Simulation summary

crystal & space group & method & cell volume per atom [Å³/atom] \\
\hline
ZnIr2La2 & C2/c & DFT (r2SCAN) & 22.2 \\